Sn2HfGeO8 [P2/m] by WC (remark: doubtful: it includes the strain energy of another functional's geometry) → formation energy from the elements -2.13 eV/atom
H3OI [R3m] by r2SCAN+D3(BJ) → formation energy from the elements -0.77 eV/atom
K2AuCuS2 (potassium gold copper sulfide) [C2/m] by r2SCAN+D4 (remark: doubtful: it includes the strain energy of another functional's geometry) → formation energy from the elements -0.86 eV/atom
SrAg2SiS3Se [P1] by rev-vdW-DF2 (remark: doubtful: it includes the strain energy of another functional's geometry) → formation energy from the elements -0.91 eV/atom